DFT results

Crystal, Space group, Case, Method, Remark, Result, lab value
cubic AlO6Pb2Ta, "Fm-3m, no. 225", 3 GPa, hybrid DFT (HSE06), -, a 7.798 Å; calculated density 10.06 g/cm3; mean nearest-neighbour (NN) spacing 2.092 Å; minimum first-shell distance around Pb 2.757 Å; maximum distance from Pb to its first-shell neighbors 2.757 Å; (V − V_0)/V_0 -1.500 %, -
CsRbGeBr4, I4mm, -1% biaxial strain in the (110) plane, DFT (r2SCAN), -, a 5.479 Å; length of lattice vector c 17.50 Å; calculated density 3.862 g/cm3; mean nearest-neighbour (NN) spacing 2.967 Å; minimum first-shell distance around Br 2.713 Å; maximum distance from Br to its first-shell neighbors 2.914 Å, -
15R-CSi, "R3m, no. 160", under biaxial strain of +0.8% in the (11-20) plane, hybrid DFT (HSE06), -, a 3.090 Å; length of lattice vector c 38.01 Å; calculated density 3.195 g/cm3; mean nearest-neighbour (NN) spacing 1.887 Å; minimum first-shell distance around Si 1.886 Å; maximum distance from Si to its first-shell neighbors 1.904 Å, "unstrained CSi (15R, R3m): a = 3.07 Å (298 K), density = 3.21 g/cm³"
tetragonal Mg3SnZn2, "P4/mmm, no. 123", -, DFT (r2SCAN), "doubtful: the k-mesh, or the interpolation on it, may be too coarse", a 3.259 Å; length of lattice vector c 11.01 Å, -